Computed values

RPBE//rev-vdW-DF2 gives 1,3-CHD/Ru(0001) (1.02 nm² cell, chd: 1,3-cyclohexadiene) (remark: not checked against measurements; at best metastable in rev-vdW-DF2) a mean adsorption energy per adsorbate (negative if bound) (1.0 per nm²) of -0.72 eV.

r2SCAN+rVV10//rev-vdW-DF2 gives NO adlayer on the Si-terminated CoSi2 (111) facet (1.12 nm² cell) (remark: not checked against measurements) a mean adsorption energy per adsorbate (negative if bound) (0.9 per nm²) of -1.70 eV.

r2SCAN+rVV10//rev-vdW-DF2 predicts that NO adsorbed on Ni/Si-terminated NiSi(111) (1.16 nm² cell) (remark: not checked against measurements; the surface itself rearranges; at best metastable in rev-vdW-DF2; may be too high, as it was run without spin) has a mean adsorption energy per adsorbate (negative if bound) (10.4 per nm²) of -1.88 eV.

optB88-vdW//rev-vdW-DF2 predicts that a CO overlayer on the Si-terminated (011) face of IrSi (b < a < c axis setting) (1.57 nm² cell) (remark: not checked against measurements) has a mean adsorption energy per adsorbate (negative if bound) (0.6 per nm²) of -1.44 eV, a mean adsorption energy per adsorbate (negative if bound) (2.5 per nm²) of -1.39 eV, a mean adsorption energy per adsorbate (negative if bound) (5.1 per nm²) of -1.40 eV, a mean adsorption energy per adsorbate (negative if bound) (10.2 per nm²) of -1.07 eV and a mean adsorption energy per adsorbate (negative if bound) (12.7 per nm²) of -0.80 eV.

rev-vdW-DF2 gives AlCl adsorbed on Al/Rh-terminated RhAl(110) (1.01 nm² cell) (remark: not checked against measurements; the surface itself rearranges) a mean adsorption energy per adsorbate (negative if bound) (9.9 per nm²) of -2.54 eV and a mean adsorption energy per adsorbate (negative if bound) (10.9 per nm²) of -2.28 eV.

RPBE//rev-vdW-DF2 gives CH3 adlayer on the Cu(111) surface (0.9 nm² cell) a mean adsorption energy per adsorbate (negative if bound) (1.1 per nm²) of -1.06 eV, a mean adsorption energy per adsorbate (negative if bound) (3.3 per nm²) of -1.05 eV, a mean adsorption energy per adsorbate (negative if bound) (4.4 per nm²) of -1.04 eV, a mean adsorption energy per adsorbate (negative if bound) (5.5 per nm²) of -1.02 eV, a mean adsorption energy per adsorbate (negative if bound) (6.7 per nm²) of -0.99 eV and a mean adsorption energy per adsorbate (negative if bound) (7.8 per nm²) of -0.98 eV.

RPBE//rev-vdW-DF2 gives an adlayer of PF3 on Rh(211) (1.07 nm² cell) (remark: a forced packing, past saturation) a mean adsorption energy per adsorbate (negative if bound) (7.5 per nm²) of 0.02 eV.

r2SCAN+rVV10//rev-vdW-DF2 gives AlF adlayer on the Mo(321) surface (1.11 nm² cell) (remark: not checked against measurements; lies above a mixture of thinner and denser layers in rev-vdW-DF2) a mean adsorption energy per adsorbate (negative if bound) (3.6 per nm²) of -3.76 eV, a mean adsorption energy per adsorbate (negative if bound) (7.2 per nm²) of -3.69 eV, a mean adsorption energy per adsorbate (negative if bound) (9.0 per nm²) of -3.71 eV and a mean adsorption energy per adsorbate (negative if bound) (11.7 per nm²) of -3.67 eV.

rev-vdW-DF2 gives CH3 adlayer on the Pt(111) surface (1.29 nm² cell) a mean adsorption energy per adsorbate (negative if bound) (10.1 per nm²) of -1.86 eV and a mean adsorption energy per adsorbate (negative if bound) (10.9 per nm²) of -1.71 eV.

RPBE//rev-vdW-DF2 gives the CH3 adlayer on the Mo/N-terminated β-Mo2N(001) surface (1.08 nm² cell) (remark: not checked against measurements) a mean adsorption energy per adsorbate (negative if bound) (0.9 per nm²) of -1.65 eV, a mean adsorption energy per adsorbate (negative if bound) (2.8 per nm²) of -1.68 eV, a mean adsorption energy per adsorbate (negative if bound) (4.6 per nm²) of -1.65 eV, a mean adsorption energy per adsorbate (negative if bound) (5.6 per nm²) of -1.65 eV, a mean adsorption energy per adsorbate (negative if bound) (7.4 per nm²) of -1.62 eV and a mean adsorption energy per adsorbate (negative if bound) (8.3 per nm²) of -1.54 eV.

RPBE//rev-vdW-DF2 gives NO adlayer on the Si-terminated NiSi2 (111) facet (1.15 nm² cell) (remark: not checked against measurements; the surface itself rearranges; at best metastable in rev-vdW-DF2) a mean adsorption energy per adsorbate (negative if bound) (7.8 per nm²) of -1.24 eV and a mean adsorption energy per adsorbate (negative if bound) (8.7 per nm²) of -1.21 eV.

optB88-vdW//rev-vdW-DF2 predicts that C6H6 adsorbed on N/Ti-terminated TiN(100) (1.34 nm² cell) (remark: not checked against measurements) has a mean adsorption energy per adsorbate (negative if bound) (0.7 per nm²) of -0.79 eV, a mean adsorption energy per adsorbate (negative if bound) (1.5 per nm²) of -0.81 eV, a mean adsorption energy per adsorbate (negative if bound) (2.2 per nm²) of -0.83 eV, a mean adsorption energy per adsorbate (negative if bound) (3.0 per nm²) of -0.79 eV and a mean adsorption energy per adsorbate (negative if bound) (4.5 per nm²) of -0.66 eV.

rev-vdW-DF2 gives an adlayer of CH3 on Si-terminated HfSi(210) (axes b < c < a) (1.07 nm² cell) (remark: not checked against measurements; at best metastable in rev-vdW-DF2; a forced packing, past saturation) a mean adsorption energy per adsorbate (negative if bound) (13.1 per nm²) of -1.16 eV.

RPBE//rev-vdW-DF2 gives CH2CHCHCH2 adlayer on the Ir(111) surface (1.03 nm² cell) (remark: a forced packing, past saturation) a mean adsorption energy per adsorbate (negative if bound) (4.8 per nm²) of 1.04 eV.

RPBE//rev-vdW-DF2 gives CH3/RuSi(110), CsCl-type, Ru/Si-terminated surface (0.97 nm² cell) (remark: not checked against measurements; the surface itself rearranges; a forced packing, past saturation) a mean adsorption energy per adsorbate (negative if bound) (11.3 per nm²) of -0.66 eV and a mean adsorption energy per adsorbate (negative if bound) (12.3 per nm²) of -0.46 eV.

rev-vdW-DF2 predicts that C6H6/t-MoSi2(112), Si-terminated surface (1.65 nm² cell) (remark: not checked against measurements) has a mean adsorption energy per adsorbate (negative if bound) (0.6 per nm²) of -0.82 eV, a mean adsorption energy per adsorbate (negative if bound) (1.2 per nm²) of -0.78 eV and a mean adsorption energy per adsorbate (negative if bound) (1.8 per nm²) of -0.68 eV.

optB88-vdW//rev-vdW-DF2 predicts that C6H6/t-WSi2(112), Si-terminated surface (1.66 nm² cell) (remark: not checked against measurements; a forced packing, past saturation; lies above a mixture of thinner and denser layers in rev-vdW-DF2) has a mean adsorption energy per adsorbate (negative if bound) (3.0 per nm²) of -0.08 eV.

rev-vdW-DF2 gives C6H6 adlayer on the W(110) surface (1.78 nm² cell) (remark: not checked against measurements; at best metastable in rev-vdW-DF2; a forced packing, past saturation) a mean adsorption energy per adsorbate (negative if bound) (3.4 per nm²) of -1.53 eV.

optB88-vdW//rev-vdW-DF2 predicts that NH3 adlayer on the Al-terminated Al3Ti (110) facet (1.4 nm² cell) (remark: not checked against measurements) has a mean adsorption energy per adsorbate (negative if bound) (0.7 per nm²) of -0.82 eV, a mean adsorption energy per adsorbate (negative if bound) (2.9 per nm²) of -0.68 eV and a mean adsorption energy per adsorbate (negative if bound) (4.3 per nm²) of -0.61 eV.

r2SCAN+rVV10//rev-vdW-DF2 gives AlF adsorbed on Al/Co-terminated CoAl(110) (0.91 nm² cell) (remark: not checked against measurements; the surface itself rearranges; the slab's lower magnetic state isn't used) a mean adsorption energy per adsorbate (negative if bound) (15.4 per nm²) of -2.53 eV.

optB88-vdW//rev-vdW-DF2 gives PF3 adsorbed on Co/Si-terminated CoSi(100) (1.17 nm² cell) (remark: not checked against measurements) a mean adsorption energy per adsorbate (negative if bound) (0.9 per nm²) of -1.84 eV, a mean adsorption energy per adsorbate (negative if bound) (1.7 per nm²) of -1.85 eV, a mean adsorption energy per adsorbate (negative if bound) (2.6 per nm²) of -1.87 eV, a mean adsorption energy per adsorbate (negative if bound) (3.4 per nm²) of -1.88 eV, a mean adsorption energy per adsorbate (negative if bound) (4.3 per nm²) of -1.87 eV and a mean adsorption energy per adsorbate (negative if bound) (5.1 per nm²) of -1.86 eV.

r2SCAN+rVV10//rev-vdW-DF2 gives CH3 adsorbed on Si/Ti-terminated Ti5Si3(0001) (1.44 nm² cell) (remark: not checked against measurements; the surface itself rearranges; run without spin, with rev-vdW-DF2's change with spin added) a mean adsorption energy per adsorbate (negative if bound) (11.8 per nm²) of -1.38 eV.

r2SCAN+rVV10//rev-vdW-DF2 gives NO adsorbed on Hf/N-terminated HfN(100) (1.03 nm² cell) (remark: not checked against measurements; the surface itself rearranges; at best metastable in rev-vdW-DF2; a structure isn't fully relaxed; may be far too high, as forms that rebuild the surface were set aside) a mean adsorption energy per adsorbate (negative if bound) (7.8 per nm²) of -2.87 eV.

r2SCAN+rVV10//rev-vdW-DF2 predicts that a layer of CO adsorbed on the silicon-terminated (021) face of C49-TiSi2 (indexed with a < c < b) (1.36 nm² cell) (remark: not checked against measurements) has a mean adsorption energy per adsorbate (negative if bound) (0.7 per nm²) of -1.14 eV, a mean adsorption energy per adsorbate (negative if bound) (2.2 per nm²) of -1.16 eV, a mean adsorption energy per adsorbate (negative if bound) (3.7 per nm²) of -1.17 eV, a mean adsorption energy per adsorbate (negative if bound) (5.9 per nm²) of -1.15 eV, a mean adsorption energy per adsorbate (negative if bound) (7.4 per nm²) of -1.14 eV and a mean adsorption energy per adsorbate (negative if bound) (9.6 per nm²) of -0.97 eV.

optB88-vdW//rev-vdW-DF2 predicts that NO-covered Al-terminated θ-CuAl2(001) (1.46 nm² cell) (remark: not checked against measurements; the surface itself rearranges; lies above a mixture of thinner and denser layers in rev-vdW-DF2) has a mean adsorption energy per adsorbate (negative if bound) (4.1 per nm²) of -3.99 eV.

rev-vdW-DF2 gives an adlayer of NO on Si-terminated Mo3Si(110) (1.35 nm² cell) (remark: not checked against measurements; at best metastable in rev-vdW-DF2; a forced packing, past saturation; lies above a mixture of thinner and denser layers in rev-vdW-DF2; a structure isn't fully relaxed) a mean adsorption energy per adsorbate (negative if bound) (14.8 per nm²) of -1.52 eV.

optB88-vdW//rev-vdW-DF2 predicts that the NH3 adlayer on the Si-terminated TiSi(210) surface (b < c < a) (0.97 nm² cell) (remark: not checked against measurements) has a mean adsorption energy per adsorbate (negative if bound) (1.0 per nm²) of -1.21 eV, a mean adsorption energy per adsorbate (negative if bound) (2.1 per nm²) of -1.14 eV, a mean adsorption energy per adsorbate (negative if bound) (3.1 per nm²) of -1.07 eV, a mean adsorption energy per adsorbate (negative if bound) (4.1 per nm²) of -1.02 eV, a mean adsorption energy per adsorbate (negative if bound) (5.1 per nm²) of -0.84 eV and a mean adsorption energy per adsorbate (negative if bound) (6.2 per nm²) of -0.73 eV.

optB88-vdW//rev-vdW-DF2 gives Al-terminated γ-TiAl(110) bearing an AlF adlayer (1.37 nm² cell) (remark: not checked against measurements) a mean adsorption energy per adsorbate (negative if bound) (0.7 per nm²) of -2.02 eV, a mean adsorption energy per adsorbate (negative if bound) (2.2 per nm²) of -1.97 eV, a mean adsorption energy per adsorbate (negative if bound) (4.4 per nm²) of -1.99 eV, a mean adsorption energy per adsorbate (negative if bound) (8.8 per nm²) of -1.98 eV and a mean adsorption energy per adsorbate (negative if bound) (9.5 per nm²) of -1.98 eV.

RPBE//rev-vdW-DF2 gives an adlayer of NO on Si-terminated ZrSi2(021) (axes c < a < b) (0.92 nm² cell) (remark: not checked against measurements; the surface itself rearranges; at best metastable in rev-vdW-DF2) a mean adsorption energy per adsorbate (negative if bound) (2.2 per nm²) of -1.88 eV, a mean adsorption energy per adsorbate (negative if bound) (7.6 per nm²) of -1.63 eV and a mean adsorption energy per adsorbate (negative if bound) (10.9 per nm²) of -1.41 eV.

r2SCAN+rVV10//rev-vdW-DF2 gives NO adlayer on the Si-terminated Mo5Si3 (110) facet (1.01 nm² cell) (remark: not checked against measurements; the surface itself rearranges; at best metastable in rev-vdW-DF2) a mean adsorption energy per adsorbate (negative if bound) (11.9 per nm²) of -1.76 eV and a mean adsorption energy per adsorbate (negative if bound) (14.9 per nm²) of -1.49 eV.

optB88-vdW//rev-vdW-DF2 gives the NO* adlayer on ε-TaN(10-11) (N termination) (1.12 nm² cell) (remark: not checked against measurements) a mean adsorption energy per adsorbate (negative if bound) (0.9 per nm²) of -4.46 eV, a mean adsorption energy per adsorbate (negative if bound) (1.8 per nm²) of -4.48 eV, a mean adsorption energy per adsorbate (negative if bound) (2.7 per nm²) of -4.36 eV, a mean adsorption energy per adsorbate (negative if bound) (3.6 per nm²) of -4.24 eV and a mean adsorption energy per adsorbate (negative if bound) (4.5 per nm²) of -3.78 eV.

r2SCAN+rVV10//rev-vdW-DF2 predicts that AlCl adlayer on the Co(0001) surface (0.85 nm² cell) (remark: not checked against measurements) has a mean adsorption energy per adsorbate (negative if bound) (1.2 per nm²) of -3.07 eV.